Calculated properties

* beta-Si₃N₄, O replacing N paired with P replacing Si, charge -1, spin 1/2, on the N site with 3 Si at a mean 1.73 Å, about C1 symmetry, nucleus: N with 2 Si at 1.64 to 1.65 Å, 2.45 Å from the atom with the most spin: r2SCAN on HSE06 geometries (remark: this charge is never the stable one; in a test radical the isotropic part was over 25% off the all-electron value) isotropic ¹⁴N hfcc 38.0 MHz, b(¹⁴N) in A∥ = a + 2b 4.76 MHz
* Ga1 In1 O4 Zn1 (No. 10), N replacing O paired with antisite Zn on the Ga sublattice, Ga and Zn ordered in rows, charge +3, spin 1/2, on the O site with 1 Ga and 3 In at a mean 2.15 Å, about C1 symmetry, nucleus: N with 2 O at 1.34 to 1.35 Å and 1 In at 2.28 Å, part of the defect and with the most spin: r2SCAN on HSE06 geometries (remark: in a test radical the isotropic part was over 25% off the all-electron value) isotropic ¹⁴N hfcc 57.2 MHz, b(¹⁴N) in A∥ = a + 2b 38.4 MHz